Simulation summary

At the DD-PBE0 + transition-state theory with r2SCAN prefactors level, an O vacancy holding one H in amorphous In-Nb oxide (In:Nb = 5:1) (mean over sites) (remark: a learned potential made the glass; not checked against measurements) shows a log10 rate constant (s⁻¹) at 100 °C for M–H → M′–H transfer over the lowest barrier, q = +1 of -6.9, a log10 rate constant (s⁻¹) at 250 °C for M–H → M′–H transfer over the lowest barrier, q = +1 of -1.3 and a log10 rate constant (s⁻¹) at 400 °C for M–H → M′–H transfer over the lowest barrier, q = +1 of 1.9.
At the DD-PBE0 + transition-state theory with r2SCAN prefactors level, an O vacancy in amorphous InGaZnO4 of low density (5.53 g/cm³) (mean over sites) (remark: a learned potential made the glass; not checked against measurements; in r2SCAN it would probably ionise first at most sites; a larger cell would probably lower r2SCAN's barrier at most sites) shows a log₁₀ Γ$_{v}$ (Γ$_{v}$ in s⁻¹), minimum-barrier vacancy hop, charge 0, T = 100 °C of -12.3 and a log₁₀ Γ$_{v}$ (Γ$_{v}$ in s⁻¹), minimum-barrier vacancy hop, charge 0, T = 400 °C of -0.5.
According to DD-PBE0 + transition-state theory with r2SCAN prefactors, interstitial H in non-crystalline In-Ta oxide of metal ratio In:Ta = 5:1 (mean over sites) (remark: a learned potential made the glass; not checked against measurements) has a log10(rate/s⁻¹) at T = 100 °C, Grotthuss-type proton hop from O to O with the lowest barrier, charge +1 of 5.5 and a log10(rate/s⁻¹) at T = 250 °C, Grotthuss-type proton hop from O to O with the lowest barrier, charge +1 of 7.6.
According to r2SCAN + transition-state theory, a single H trapped at an O vacancy in amorphous Ga–Zn–O with an Ga:Zn cation ratio of 1:5 (mean over sites) (remark: a learned potential made the glass; not checked against measurements) has a log10 rate constant (s⁻¹) at 250 °C for M–H → M′–H transfer over the lowest barrier, q = +1 of 0.2.
At the HSE06 (relaxed in HSE06) + transition-state theory with r2SCAN prefactors level, a single H trapped at an O vacancy in amorphous In–Sb–O with an In:Sb cation ratio of 5:1 (mean over sites) (remark: a learned potential made the glass; not checked against measurements; in r2SCAN it would probably ionise first at some sites) shows an order of magnitude (log10) of the per-second rate of the lowest-barrier hop from H on metal to hydroxyl at 100 °C, charge +1 of 1.8, an order of magnitude (log10) of the per-second rate of the lowest-barrier hop from H on metal to hydroxyl at 250 °C, charge +1 of 5.0 and an order of magnitude (log10) of the per-second rate of the lowest-barrier hop from H on metal to hydroxyl at 400 °C, charge +1 of 6.8.
At the DD-PBE0 + transition-state theory with r2SCAN prefactors level, V_O in amorphous In-Mg-O (In:Mg = 5:1 at. ratio) (mean over sites) (remark: a learned potential made the glass; not checked against measurements) shows a log₁₀ Γ$_{v}$ (Γ$_{v}$ in s⁻¹), minimum-barrier vacancy hop, charge +2, T = 100 °C of 4.7, a log₁₀ Γ$_{v}$ (Γ$_{v}$ in s⁻¹), minimum-barrier vacancy hop, charge +2, T = 250 °C of 7.1 and a log₁₀ Γ$_{v}$ (Γ$_{v}$ in s⁻¹), minimum-barrier vacancy hop, charge +2, T = 400 °C of 8.4.
At the DD-PBE0 + transition-state theory with r2SCAN prefactors level, interstitial H in non-crystalline In-Sn oxide of metal ratio In:Sn = 9:1 (mean over sites) (remark: a learned potential made the glass; not checked against measurements; in r2SCAN it would probably ionise first at some sites; a larger cell would probably lower r2SCAN's barrier at some sites) shows a log10 rate constant (s⁻¹) at 100 °C for M–H → M′–H transfer over the lowest barrier, q = -1 of 2.9, a log10 rate constant (s⁻¹) at 250 °C for M–H → M′–H transfer over the lowest barrier, q = -1 of 5.7 and a log10 rate constant (s⁻¹) at 400 °C for M–H → M′–H transfer over the lowest barrier, q = -1 of 7.3.
At the HISS + transition-state theory with r2SCAN prefactors level, fluorine incorporated in place of oxygen in an amorphous In-Zn-O network (In-to-Zn ratio of 1 to 5) (mean over sites) (remark: a learned potential made the glass; not checked against measurements; a lower hop is often missed; one hop doesn't show how mobile it is) shows a log₁₀(k/s⁻¹) for the lowest-barrier F hop to another site, q = +1, 100 °C of -9.6, a log₁₀(k/s⁻¹) for the lowest-barrier F hop to another site, q = +1, 250 °C of -3.1 and a log₁₀(k/s⁻¹) for the lowest-barrier F hop to another site, q = +1, 400 °C of 0.4.
At the DD-PBE0 + transition-state theory with r2SCAN prefactors level, interstitial H in non-crystalline In-Ge oxide of metal ratio In:Ge = 5:1 (mean over sites) (remark: a learned potential made the glass; not checked against measurements; in r2SCAN it would probably ionise first at some sites) shows a log10 rate constant (s⁻¹) at 100 °C for M–H → M′–H transfer over the lowest barrier, q = -1 of 2.9, a log10 rate constant (s⁻¹) at 250 °C for M–H → M′–H transfer over the lowest barrier, q = -1 of 5.8 and a log10 rate constant (s⁻¹) at 400 °C for M–H → M′–H transfer over the lowest barrier, q = -1 of 7.5.
At the HSE06 + transition-state theory with r2SCAN prefactors level, interstitial N$_{2}$ in amorphous In-Ga-O (In:Ga = 1:1) (mean over sites beside voids) (remark: a learned potential made the glass; not checked against measurements; a lower hop is often missed; one hop doesn't show how mobile it is) shows a log10 rate of the lowest-barrier N$_{2}$ diffusion hop, in s⁻¹, charge state 0, T = 100 °C of -15.6, a log10 rate of the lowest-barrier N$_{2}$ diffusion hop, in s⁻¹, charge state 0, T = 250 °C of -7.5 and a log10 rate of the lowest-barrier N$_{2}$ diffusion hop, in s⁻¹, charge state 0, T = 400 °C of -3.1.
At the DD-PBE0 + transition-state theory with r2SCAN prefactors level, hydrogen-occupied oxygen vacancy (one H) in a-In-Ga-Mg-O, metal atomic ratio In:Ga:Mg = 1:1:1 (mean over sites) (remark: a learned potential made the glass; not checked against measurements) shows a log10 rate constant (s⁻¹) at 100 °C for M–H → M′–H transfer over the lowest barrier, q = +1 of -9.8, a log10 rate constant (s⁻¹) at 250 °C for M–H → M′–H transfer over the lowest barrier, q = +1 of -3.1 and a log10 rate constant (s⁻¹) at 400 °C for M–H → M′–H transfer over the lowest barrier, q = +1 of 0.6.
At the r2SCAN + transition-state theory level, an interstitial N2 molecule in amorphous In-Ga-Zn oxide (In:Ga:Zn = 10:1:1) (mean over sites beside voids) (remark: a learned potential made the glass; not checked against measurements; a lower hop is often missed; one hop doesn't show how mobile it is) shows a log10 rate of the lowest-barrier N$_{2}$ diffusion hop, in s⁻¹, charge state 0, T = 100 °C of -6.1, a log10 rate of the lowest-barrier N$_{2}$ diffusion hop, in s⁻¹, charge state 0, T = 250 °C of -0.7 and a log10 rate of the lowest-barrier N$_{2}$ diffusion hop, in s⁻¹, charge state 0, T = 400 °C of 2.2.